{"formula": "Ti4AlSnC2", "sg": "P-6m2", "xc": "DFT-PBEsol", "ΔHf [eV/atom]": -0.80}
{"formula": "Co2SSe", "sg": "I-42d", "xc": "PET-OMat-S (machine-learned potential)", "ΔHf [eV/atom]": -0.22}
{"formula": "rhombohedral CaY3Al8 intermetallic", "sg": "R3m", "xc": "hybrid DFT (HSE06)", "remark": "doubtful: it includes the strain energy of another functional's geometry", "ΔHf [eV/atom]": -0.53}
{"formula": "orthorhombic V6CrOsRu4 intermetallic", "sg": "Immm", "xc": "AM05", "remark": "doubtful: it includes the strain energy of another functional's geometry", "ΔHf [eV/atom]": -0.24}
{"formula": "Ba3Lu2S6", "sg": "I4/mmm", "xc": "vdW-DF2", "remark": "doubtful: it includes the strain energy of another functional's geometry", "ΔHf [eV/atom]": -2.47}
{"formula": "Mo2WGa3O12", "sg": "C2/m", "xc": "DFT (LDA)", "remark": "doubtful: it includes the strain energy of another functional's geometry", "ΔHf [eV/atom]": -2.34}
{"formula": "CoSi2", "sg": "Pnnm", "measured": "CoSi2 (Fm-3m): formation enthalpy = -24.6 kcal/mol (298 K)", "xc": "DFT (LDA)", "ΔHf [eV/atom]": -0.33}
{"formula": "cubic Tm3PbSi (thulium lead silicide)", "sg": "Pm-3m", "xc": "PET-OMat-S (machine-learned potential)", "ΔHf [eV/atom]": -0.33}